Calculated properties

Task: estimate the rVV10 result for Ir$_2$SOCl$_2$ (Pm).
Answer: V/N 17.9 Å3/atom

Q: What does vdW-DF give for Pb$_4$Mg$_2$Se$_5$Te (P3m1)?
A: The V/N is 37.8 Å3/atom.

Task: estimate the GGA-PBEsol result for Bi$_2$Sn$_6$Au$_3$Sb (C2/m).
Answer: V/N 25.8 Å3/atom

Task: estimate the r²SCAN result for Li2GeSe3 (Imm2).
Answer: V/N 23.6 Å3/atom

Task: estimate the HSE06 result for PdSrP (P-6m2).
Answer: V/N 22.0 Å3/atom

Task: estimate the BEEF-vdW result for NaLiS2 (P-6m2).
Answer: V/N 20.7 Å3/atom

Task: estimate the LDA+U result for TiMg$_6$O$_8$ (Fm-3m).
Answer: V/N 9.7 Å3/atom

Q: What does HSE06 give for NiFe$_2$Pt (R-3m)?
A: The V/N is 13.3 Å3/atom.

Q: What does vdW-DF3-opt1 give for CaHgC$_4$N$_4$S$_4$ (I-4)?
A: The V/N is 18.4 Å3/atom.

Q: What does MACE-MPA-0+D3(BJ) (machine-learned potential) give for Al$_2$AgNaS$_2$Te$_2$ (C2)?
A: The V/N is 25.2 Å3/atom.

Task: estimate the HSE06 result for V9Ti2Re (Cmmm).
Answer: V/N 13.8 Å3/atom

Q: What does HSEsol give for Hf5BN4 (I4/m) (at 3 GPa)?
A: The V/N is 11.7 Å3/atom.